LaSe (lanthanum monoselenide) (Fm-3m, cubic), lattice fixed to that of LaS by DFT (LDA) -> elastic stiffness coefficient c44 9.75 GPa, Poisson's ratio (Voigt–Reuss–Hill average) 0.359
HgMgS2 (P4/mmm) by PET-OMAD-S (machine-learned potential) -> elastic stiffness coefficient c44 30.60 GPa, Poisson's ratio (Voigt–Reuss–Hill average) 0.309, longitudinal sound velocity v_l (polycrystalline) 4.391 km/s, isotropic aggregate V_S 2.310 km/s, Debye temperature Θ_D from the average sound velocity 288.1 K
VHf4C5 (R-3m, rhombohedral) by SevenNet-l3i5 (machine-learned potential) -> elastic stiffness coefficient c44 180.8 GPa, Poisson's ratio (Voigt–Reuss–Hill average) 0.224, longitudinal sound velocity v_l (polycrystalline) 6.370 km/s, isotropic aggregate V_S 3.799 km/s, Debye temperature Θ_D from the average sound velocity 549.2 K
Li8GeO6 (R-3, rhombohedral) by SevenNet-l3i5 (machine-learned potential) -> elastic stiffness coefficient c44 71.51 GPa, Poisson's ratio (Voigt–Reuss–Hill average) 0.249, longitudinal sound velocity v_l (polycrystalline) 7.590 km/s, isotropic aggregate V_S 4.389 km/s, Debye temperature Θ_D from the average sound velocity 714.1 K